Computed values

crystal, symmetry, system, functional, remark, theoretical electronic band gap [eV], expt.
CoPt5, Cmmm, "(010) surface, 11.6 Å film", HSE03, -, 0.0, -
Ta2Cr, I4/mmm, -, HISS, -, 0.0, -
Sn2As2STe4, C2/m, -, evGW@r2SCAN, doubtful, 0.3, -
Au3Al2, Pnma, "(1 0 0)-oriented surface, 17.9 Å thick", r2SCAN, -, 0.0, -
LaYS2, R-3m, "(11-20) surface, 3.9 Å film", MS-PBEl, -, 0.0, -
hafnium(IV) selenide (HfSe2), R-3m, "two-dimensional structure, N = 2 layers", HSE12, -, 1.4, bulk HfSe2 (1T): band gap = 1.1 eV (indirect)
BeCN2, I-42d, "(1 1 0)-oriented surface, 5.4 Å thick", HSEsol, -, 6.1, -
LaPtPdGa2, P4/nmm, -, PBEsol+DMFT, -, 0.0, -
MgPb3S3Se, Cm, "(0 1 0)-oriented surface, 8.2 Å thick", HISS, -, 2.4, -
Pt7Pd2, P-31m, "(0001)-oriented surface, 13.5 Å thick", HSE06, -, 0.0, -
YPt2Si, Pnma, "(1 0 0)-oriented surface, 10.9 Å thick", HSE06, -, 0.0, -
BaRuIrGe2, I-4m2, "(1 0 0)-oriented surface, 17.1 Å thick", r2SCAN+SOC, -, 0.0, -
TiNbMoCo, Imm2, "(1 0 0)-oriented surface, 9.6 Å thick", HSE06, -, 0.0, -
Ca2AsH, P4/nmm, "(1 0 0)-oriented surface, 4.4 Å thick", HSE06, -, 2.6, -
NbCo4Al5, P4/mmm, -, optB86b-vdW, -, 0.0, -
OsO2Cl2, I4/mmm, -, HSE06+D3(BJ), -, 0.0, -